Calculated properties

monoclinic (P21/c) HfO2 with Al on 6.25% of the cation sites, Ti on 3.12% of the cation sites and compensating vacancies on 1.56% of the O sites, stress-free, one quasi-random Hf29Al2TiO63 cell by r²SCAN (remark: not checked against measurements) → average high-frequency dielectric constant ε∞ 4.49
monoclinic (P21/c) HfO₂ with Y on 6.25% of cation sites and F on 3.12% of anion sites, zero pressure, one Hf₃₀Y₂O₆₂F₂ SQS by LDA (remark: not checked against measurements) → average high-frequency dielectric constant ε∞ 4.87
lanthanum-doped tetragonal HfO₂ (space group P42/nmc) with La on 6.25% of its cation sites and compensating vacancies on 1.56% of its O sites, Hf₃₀La₂O₆₃ SQS supercell, one configuration, matched to the polar phase's (111) plane at -1% biaxial strain, own lowest-energy orientation by r2SCAN+rVV10 (remark: not checked against measurements; the tetragonal cell is distorted, and is tetragonal only on average) → average high-frequency dielectric constant ε∞ 4.72
Sc-doped m-Hf₀.₅Zr₀.₅O₂ (P21/c), 6.25 cat% Sc, with 1.56% compensating O vacancies, zero pressure, one Hf₁₅Zr₁₅Sc₂O₆₃ SQS by r2SCAN+rVV10 (remark: not checked against measurements) → average high-frequency dielectric constant ε∞ 4.69